Calculated properties

Y2Pd3Pt3 (Pmmm) by r2SCAN -> plasma frequency 4.76 eV, rms Fermi velocity 5.19 ×10⁵ m/s, resistivity times mean free path 12.9 ×10⁻¹⁶ Ω m², lowest plasma frequency 4.42 eV, highest plasma frequency 4.99 eV, resistivity times mean free path along best axis 11.2 ×10⁻¹⁶ Ω m²
CuSnAs (P3m1) by r2SCAN -> plasma frequency 4.94 eV, rms Fermi velocity 9.34 ×10⁵ m/s, resistivity times mean free path 19.6 ×10⁻¹⁶ Ω m², lowest plasma frequency 3.82 eV, highest plasma frequency 5.41 eV, resistivity times mean free path along best axis 16.2 ×10⁻¹⁶ Ω m²
CuMnSe4 (P21/c) by r2SCAN -> plasma frequency 2.65 eV, rms Fermi velocity 4.03 ×10⁵ m/s, resistivity times mean free path 28.8 ×10⁻¹⁶ Ω m², lowest plasma frequency 2.48 eV, highest plasma frequency 2.73 eV, resistivity times mean free path along best axis 27.0 ×10⁻¹⁶ Ω m²
Co3C (Pnma) by r2SCAN -> plasma frequency 3.31 eV, rms Fermi velocity 2.14 ×10⁵ m/s, resistivity times mean free path 12.5 ×10⁻¹⁶ Ω m², lowest plasma frequency 3.20 eV, highest plasma frequency 3.46 eV, resistivity times mean free path along best axis 11.7 ×10⁻¹⁶ Ω m²
Hf5CuZn4 (P4/mmm) by r2SCAN -> plasma frequency 2.15 eV, rms Fermi velocity 2.47 ×10⁵ m/s, resistivity times mean free path 32.6 ×10⁻¹⁶ Ω m², lowest plasma frequency 1.43 eV, highest plasma frequency 2.43 eV, resistivity times mean free path along best axis 25.2 ×10⁻¹⁶ Ω m²
Mg2Pt3Si2 (R3m) by r2SCAN -> plasma frequency 4.95 eV, rms Fermi velocity 5.24 ×10⁵ m/s, resistivity times mean free path 13.0 ×10⁻¹⁶ Ω m², lowest plasma frequency 4.45 eV, highest plasma frequency 5.18 eV, resistivity times mean free path along best axis 12.9 ×10⁻¹⁶ Ω m²
La3TaPd12 (P4/mmm) by r2SCAN -> plasma frequency 3.08 eV, rms Fermi velocity 6.53 ×10⁵ m/s, resistivity times mean free path 35.2 ×10⁻¹⁶ Ω m², lowest plasma frequency 2.63 eV, highest plasma frequency 3.28 eV, resistivity times mean free path along best axis 29.8 ×10⁻¹⁶ Ω m²
SrZn6Ga2 (P4/mmm) by r2SCAN -> plasma frequency 6.40 eV, rms Fermi velocity 10.5 ×10⁵ m/s, resistivity times mean free path 13.2 ×10⁻¹⁶ Ω m², lowest plasma frequency 6.24 eV, highest plasma frequency 6.72 eV, resistivity times mean free path along best axis 12.5 ×10⁻¹⁶ Ω m²
Ba3Mg2Zn3 (Cmcm) by r2SCAN -> plasma frequency 2.86 eV, rms Fermi velocity 4.10 ×10⁵ m/s, resistivity times mean free path 26.1 ×10⁻¹⁶ Ω m², lowest plasma frequency 2.07 eV, highest plasma frequency 3.76 eV, resistivity times mean free path along best axis 15.4 ×10⁻¹⁶ Ω m²
Y2Mg3Ag9 (C222) by r2SCAN -> plasma frequency 4.50 eV, rms Fermi velocity 5.69 ×10⁵ m/s, resistivity times mean free path 15.6 ×10⁻¹⁶ Ω m², lowest plasma frequency 4.35 eV, highest plasma frequency 4.58 eV, resistivity times mean free path along best axis 14.8 ×10⁻¹⁶ Ω m²
LaMgGeSi (I41/amd) by r2SCAN -> plasma frequency 3.07 eV, rms Fermi velocity 6.36 ×10⁵ m/s, resistivity times mean free path 34.7 ×10⁻¹⁶ Ω m², lowest plasma frequency 2.20 eV, highest plasma frequency 3.42 eV, resistivity times mean free path along best axis 28.8 ×10⁻¹⁶ Ω m²
VFeAs2 (Pmn21) by r2SCAN -> plasma frequency 1.37 eV, rms Fermi velocity 2.09 ×10⁵ m/s, resistivity times mean free path 60.3 ×10⁻¹⁶ Ω m², lowest plasma frequency 1.25 eV, highest plasma frequency 1.49 eV, resistivity times mean free path along best axis 51.7 ×10⁻¹⁶ Ω m²
ordered RuGe0.5Si0.5 (P4/mmm) by r2SCAN -> plasma frequency 5.87 eV, rms Fermi velocity 10.8 ×10⁵ m/s, resistivity times mean free path 16.0 ×10⁻¹⁶ Ω m², lowest plasma frequency 5.26 eV, highest plasma frequency 6.15 eV, resistivity times mean free path along best axis 14.7 ×10⁻¹⁶ Ω m²
LaFeNiP2 (I-4m2) by r2SCAN -> plasma frequency 2.50 eV, rms Fermi velocity 2.54 ×10⁵ m/s, resistivity times mean free path 21.5 ×10⁻¹⁶ Ω m², lowest plasma frequency 2.12 eV, highest plasma frequency 2.67 eV, resistivity times mean free path along best axis 19.2 ×10⁻¹⁶ Ω m²
ScFe5Ga7 (Imm2) by r2SCAN -> plasma frequency 3.25 eV, rms Fermi velocity 3.73 ×10⁵ m/s, resistivity times mean free path 20.2 ×10⁻¹⁶ Ω m², lowest plasma frequency 2.87 eV, highest plasma frequency 3.81 eV, resistivity times mean free path along best axis 15.3 ×10⁻¹⁶ Ω m²
Rh6SiB2 (Immm) by r2SCAN -> plasma frequency 2.76 eV, rms Fermi velocity 2.01 ×10⁵ m/s, resistivity times mean free path 14.3 ×10⁻¹⁶ Ω m², lowest plasma frequency 2.37 eV, highest plasma frequency 3.12 eV, resistivity times mean free path along best axis 11.7 ×10⁻¹⁶ Ω m²